Simulation summary

1. rocksalt ScP in Fm3̄m, no. 225: HISS density of states within about 0.2 eV of the Fermi level 0.061 states/eV per atom
2. RuPtAl₂ in P4/mmm, no. 123: r2SCAN density of states within about 0.2 eV of the Fermi level 0.157 states/eV per atom, mean Fermi velocity 8.136 10⁵ m/s
3. Al₂Zr₂Zn in I4/mmm, no. 139: HSE06 density of states within about 0.2 eV of the Fermi level 0.577 states/eV per atom
4. Sr₂Au in Cmce, no. 64: AM05 (remark: doubtful: it relaxed to a cell whose proportions differ from the given one's by over 8%) density of states within about 0.2 eV of the Fermi level 0.759 states/eV per atom
5. Ti₃Si in Pmmn, no. 59: mBEEF density of states within about 0.2 eV of the Fermi level 0.707 states/eV per atom
6. NbCo₂Zn in Fm3̄m, no. 225: r2SCAN density of states within about 0.2 eV of the Fermi level 0.473 states/eV per atom, mean Fermi velocity 3.170 10⁵ m/s, spin polarisation near the Fermi level 66.14 %, largest spin moment on one atom 0.794 μB
7. Ba₂N₂H in C2/c, no. 15, +2% (001) biaxial strain, out-of-plane dimension fixed: HSE06 density of states within about 0.2 eV of the Fermi level 0.151 states/eV per atom
8. PtNiCuAl₃ in P3m1, no. 156, -1.2% strain applied along the [11̄00] axis: r2SCAN density of states within about 0.2 eV of the Fermi level 0.241 states/eV per atom, Drude plasma energy (mean over directions) 6.058 eV, resistivity times mean free path, ρλ (mean over directions) 12.07 10⁻¹⁶ Ω m², uniaxial stress, positive in tension -1.857 GPa
9. CoCuAl₂ in P4/mmm, no. 123, same cell size and shape as TiCuAl₂: PBEsol density of states within about 0.2 eV of the Fermi level 0.650 states/eV per atom, mean Fermi velocity 4.280 10⁵ m/s, spin polarisation near the Fermi level -21.68 %, largest spin moment on one atom 0.440 μB
10. Ta5Pt in Cmmm: r2SCAN density of states within about 0.2 eV of the Fermi level 0.734 states/eV per atom
11. Hf₃Se₂Te₄ in P3̄m1, no. 164: r²SCAN+D3(BJ) density of states within about 0.2 eV of the Fermi level 0.213 states/eV per atom, shear modulus (Hill average) 20.72 GPa, Young's modulus (Hill average) 49.89 GPa, elastic constant C11 87.65 GPa, elastic constant C12 14.76 GPa, elastic constant C13 9.11 GPa
12. RhPtGe in F4̄3m, no. 216: AM05+SOC density of states within about 0.2 eV of the Fermi level 0.372 states/eV per atom, mean Fermi velocity 7.703 10⁵ m/s
13. ScAsS₂ in C2/c, no. 15: OFR2 density of states within about 0.2 eV of the Fermi level 0.215 states/eV per atom
14. TaMo2SiC4 in P3m1: BLYP density of states within about 0.2 eV of the Fermi level 0.126 states/eV per atom
15. Y₂Ru₃Ni in R3̄m, no. 166, same cell size and shape as Sc₂Ru₃Ni: HSE06 density of states within about 0.2 eV of the Fermi level 0.386 states/eV per atom
16. Ta5Mn in P4/mmm: PBEsol density of states within about 0.2 eV of the Fermi level 0.867 states/eV per atom, shear modulus (Hill average) 76.58 GPa, Young's modulus (Hill average) 205.9 GPa, elastic constant C11 336.5 GPa, elastic constant C12 159.2 GPa, elastic constant C13 171.8 GPa
17. Au₅AgAl in P4/mmm, no. 123: PBEsol (remark: doubtful) density of states within about 0.2 eV of the Fermi level 0.328 states/eV per atom
18. ZnSnBi₂ in I4̄2d, no. 122, -0.75% strain applied along the [001] axis: r2SCAN density of states within about 0.2 eV of the Fermi level 0.056 states/eV per atom, energy relative to the unstrained cell 0.210 meV/atom, uniaxial stress, positive in tension -0.254 GPa
19. AuNi in Pm3̄m, no. 221: LDA density of states within about 0.2 eV of the Fermi level 1.355 states/eV per atom, mean Fermi velocity 2.566 10⁵ m/s
20. CaRhSi₅ in P4/mmm, no. 123: PBEsol density of states within about 0.2 eV of the Fermi level 0.328 states/eV per atom
21. FeSi in Pm3̄m, no. 221, +3% isotropic strain within the (001) plane: PBEsol density of states within about 0.2 eV of the Fermi level 0.400 states/eV per atom, energy relative to the unstrained cell 29.14 meV/atom, mean in-plane stress, positive in tension 14.44 GPa
22. MgNiP in P6̄m2, no. 187: LDA density of states within about 0.2 eV of the Fermi level 0.385 states/eV per atom, mean Fermi velocity 7.238 10⁵ m/s
23. V₂In in I4/mmm, no. 139, -1% isotropic strain within the (001) plane: PBEsol density of states within about 0.2 eV of the Fermi level 0.685 states/eV per atom, mean Fermi velocity 3.560 10⁵ m/s, energy relative to the unstrained cell 2.799 meV/atom, mean in-plane stress, positive in tension -2.946 GPa
24. LiSi₂Sb₃ in Imm2, no. 44: r2SCAN density of states within about 0.2 eV of the Fermi level 0.092 states/eV per atom